First-principles data

Formula, Space group, Case, Method, Remark, Result
Ga1 Sb1 Sr1 Zr1, "Amm2, orthorhombic", +2% uniaxial strain along [100], RPBE, -, DOS near EF (about ±0.2 eV) 0.596 states/eV per atom; mean carrier speed at the Fermi energy 3.644 10⁵ m/s
Ge2 Nb1, "I4/mmm, tetragonal", at 9 GPa, PBEsol, -, DOS near EF (about ±0.2 eV) 0.287 states/eV per atom; mean carrier speed at the Fermi energy 7.288 10⁵ m/s
β-FeB, -, -, PBE, doubtful, DOS near EF (about ±0.2 eV) 0.889 states/eV per atom
Si4 Ta1 Ti2 Zr1, "Pmmm, orthorhombic", -, r2SCAN, -, DOS near EF (about ±0.2 eV) 0.503 states/eV per atom